First-principles data

Calculations on Ta-on-Hf substitutional defect near the amorphous HfO2/amorphous InGaZn4O7 heterointerface (0.8 Å into the amorphous HfO2 from interface 1, at a site bonded to 5 O) with TASK (remark: one site in one model; shallow levels aren't counted; includes a wider rearrangement of the stack) yield a charge state stable throughout the band gap of amorphous InGaZn4O7 of 1 e.